{"formula": "gallium nitride", "case": "Mg_Ga–Fe_Ga pair, charge -1, spin 5/2, about Cs symmetry, nucleus: Ga with 4 N at 1.94 to 1.95 Å, 3.18 Å from the atom with the most spin", "xc": "DD-PBE0 on HSE06 geometries", "⁶⁹Ga quadrupole coupling constant [MHz]": -1.35, "net unpaired spin inside the atomic Voronoi polyhedron [electrons]": 0.009}